HSE06+SOC gives CB electrons in IrGa2 intermetallic (No. 63) a Seebeck coefficient at 600 K (doping 1e+18 per cm³) of 3 μV/K, a Seebeck coefficient at 600 K (doping 1e+19 per cm³) of 3 μV/K, a Seebeck coefficient at 600 K (doping 1e+20 per cm³) of 3 μV/K and a Seebeck coefficient at 600 K (doping 1e+21 per cm³) of 6 μV/K.

r2SCAN+SOC predicts that positive charge carriers (holes) in rubidium metaborate (RbBO2) (No. 167) (remark: The holes are so heavy that they may hop rather than move in bands, which the calculation assumes) has a Seebeck coefficient at 600 K (doping 1e+18 per cm³) of 792 μV/K, a Seebeck coefficient at 600 K (doping 1e+19 per cm³) of 593 μV/K, a Seebeck coefficient at 600 K (doping 1e+20 per cm³) of 395 μV/K and a Seebeck coefficient at 600 K (doping 1e+21 per cm³) of 196 μV/K.

r2SCAN+SOC predicts that electrons in BiMg2GaO6 (R3) has a Seebeck coefficient at 600 K (doping 1e+18 per cm³) of -461 μV/K, a Seebeck coefficient at 600 K (doping 1e+19 per cm³) of -267 μV/K and a Seebeck coefficient at 600 K (doping 1e+20 per cm³) of -105 μV/K.

r2SCAN+SOC predicts that CB electrons in CuAu-type copper indium telluride (remark: The undoped crystal's own electrons and holes change the coefficient by 10 μV/K or more up to 10¹⁹ per cm³ at 600 K and up to 10¹⁹ at 900 K, and the second set's often at heavier doping and lower temperature too. Those values hang on the gap, and on giving electrons and holes the same relaxation time. r2SCAN usually makes a gap too narrow. HSE06 gives these bands a gap of 0.63 eV) has a Seebeck coefficient at 600 K (doping 1e+18 per cm³) of -189 μV/K, a Seebeck coefficient at 600 K (doping 1e+19 per cm³) of -223 μV/K and a Seebeck coefficient at 600 K (doping 1e+20 per cm³) of -94 μV/K.